Computed values

MnVS3 (space group R-3) was studied in r2SCAN, where its largest site-resolved magnetic moment equals 3.87 Bohr magnetons, its μ0M equals 0.79 T, its unsigned degree of spin polarisation at EF equals 100 % and its energetic preference for ferromagnetism over the lowest-lying alternative ordering equals 34 meV per magnetic atom.